Calculated properties

4H-SiC, F in an interstitial position complexed with Si-site Ti, 4H polytype, charge 0, spin 1/2, on the quasi-cubic site of Si, about Cs symmetry, nucleus: Si with 4 C at 1.83 to 1.91 Å, 3.23 Å from the atom with the most spin, mean of 2 alike
functional: r2SCAN on HSE06 geometries
remark: this charge is never the stable one
net spin on the atom (in its Voronoi cell): 0.007 electrons

C (space group Fd-3m), Ni on C's site, charge +1, spin 1/2, about C2v symmetry, nucleus: C with 3 C at 1.47 to 1.52 Å and 1 Ni at 1.75 Å, 1.75 Å from the atom with the most spin, mean of 2 alike
functional: r2SCAN on HSE06 geometries
net spin on the atom (in its Voronoi cell): 0.219 electrons

zinc blende GaP, Ga-site Zn complexed with Ga-site Zn, charge -1, spin 1/2, about C2v symmetry, nucleus: Ga with 4 P at 2.34 to 2.37 Å, 4.5 Å from the atom with the most spin, mean of 4 alike
functional: HSE
remark: probably depends on the cell's size
net spin on the atom (in its Voronoi cell): -0.001 electrons
net s spin on the atom (in its PAW sphere): -0.001 electrons
net p spin on the atom (in its PAW sphere): -0.002 electrons
net d spin on the atom (in its PAW sphere): 0.003 electrons

rutile SnO2, Sn-site Nb complexed with Sn-site In, charge +1, spin 1/2, about Cs symmetry, nucleus: Nb with 6 O at 1.90 to 2.05 Å, part of the defect, 5.02 Å from the atom with the most spin
functional: PBEsol on HSE06 geometries
net spin on the atom (in its Voronoi cell): -0.001 electrons

corundum (Al2O3), O-site C complexed with O-site C, charge 0, spin 1, about C1 symmetry, nucleus: C with 1 C at 1.43 Å and 3 Al at 1.94 to 2.06 Å, part of the defect and with the most spin
functional: r2SCAN on HSE06 geometries
net spin on the atom (in its Voronoi cell): 0.701 electrons

baddeleyite-type HfO2, Hf-site Ta complexed with Hf-site La, charge +1, spin 1/2, about C1 symmetry, nucleus: Hf with 7 O at 2.03 to 2.28 Å, 3.89 Å from the atom with the most spin
functional: PBEsol on HSE06 geometries
net spin on the atom (in its Voronoi cell): 0.005 electrons

beta-Si3N4 (space group P63/m), Si-site Pd, charge -1, spin 3/2, about Cs symmetry, nucleus: Si with 4 N at 1.68 to 1.75 Å, 2.96 Å from the atom with the most spin
functional: r2SCAN on HSE06 geometries
remark: the ground state is unsure
net spin on the atom (in its Voronoi cell): 0.011 electrons

ordered Hf0.5Zr0.5O2 (space group Pc), Hf-site Y complexed with Hf-site Sc, polar orthorhombic phase, Hf and Zr in alternate (001) planes, charge -1, spin 1/2, about C1 symmetry, nucleus: Hf with 7 O at 2.08 to 2.23 Å, 3.58 Å from the atom with the most spin
functional: r2SCAN on HSE06 geometries
remark: this charge is never the stable one
net spin on the atom (in its Voronoi cell): -0.005 electrons

ZB GaAs, H in an interstitial position complexed with Ga-site Sn, charge +1, spin 1/2, about C3v symmetry, nucleus: Ga with 4 As at 2.45 to 2.47 Å, 6.91 Å from the atom with the most spin, mean of 3 alike
functional: PBEsol on HSE06 geometries
remark: this charge is never the stable one
net spin on the atom (in its Voronoi cell): 0.003 electrons

alpha-quartz SiO2 (space group P3221), S on O's site next to Sn on Si's site, charge +3, spin 1/2, about C1 symmetry, nucleus: Sn with 3 O at 1.91 to 2.24 Å and 1 Si at 2.62 Å, part of the defect, 3.54 Å from the atom with the most spin
functional: PBEsol on HSE06 geometries
net spin on the atom (in its Voronoi cell): 0.002 electrons

HfSiO4 (space group I41/amd), Al on Si's site next to B on Si's site, charge -1, spin 1/2, about Cs symmetry, nucleus: Hf with 8 O at 2.08 to 2.36 Å, 2.36 Å from the atom with the most spin
functional: HSE
net spin on the atom (in its Voronoi cell): -0.009 electrons
net p spin on the atom (in its PAW sphere): -0.001 electrons
net d spin on the atom (in its PAW sphere): -0.008 electrons

β-Ga2O3, Ga-site Si complexed with Ga-site Fe, charge +1, spin 5/2, on the Ga site with 4 O at a mean 1.84 Å and the Ga site with 6 O at a mean 2.00 Å, about Cs symmetry, nucleus: Si with 4 O at 1.65 Å, part of the defect, 3.29 Å from the atom with the most spin
functional: HSE
net spin on the atom (in its Voronoi cell): 0.004 electrons
net p spin on the atom (in its PAW sphere): 0.001 electrons
net d spin on the atom (in its PAW sphere): 0.001 electrons

monoclinic ZrO2 (space group P21/c), O vacancy defect complexed with Zr-site Si, charge +1, spin 1/2, on the O site with 3 Zr at a mean 2.09 Å, about C1 symmetry, nucleus: Si with 4 O at 1.66 to 1.70 Å, part of the defect, 3.36 Å from the atom with the most spin
functional: PBEsol on HSE06 geometries
remark: this charge is never the stable one
net spin on the atom (in its Voronoi cell): 0.011 electrons

wurtzite GaN (space group P63mc), Ge on Ga's site next to interstitial N, charge +1, spin 1/2, about C1 symmetry, nucleus: Ge with 4 N at 1.80 to 1.88 Å, part of the defect, 2.66 Å from the atom with the most spin
functional: DD-PBE0 on HSE06 geometries
net spin on the atom (in its Voronoi cell): 0.022 electrons

zircon (ZrSiO4), silicon–oxygen divacancy, charge -1, spin 1/2, about C1 symmetry, nucleus: Si with 4 O at 1.62 to 1.63 Å, 5.49 Å from the atom with the most spin
functional: HSE
remark: this charge is never the stable one
net spin on the atom (in its Voronoi cell): 0.000 electrons

A-La2O3, La-site Co, charge +1, spin 5/2, about C3v symmetry, nucleus: La with 7 O at 2.32 to 2.72 Å, 3.35 Å from the atom with the most spin, mean of 3 alike
functional: HSE
net spin on the atom (in its Voronoi cell): -0.002 electrons
net s spin on the atom (in its PAW sphere): 0.001 electrons
net p spin on the atom (in its PAW sphere): 0.003 electrons
net d spin on the atom (in its PAW sphere): -0.004 electrons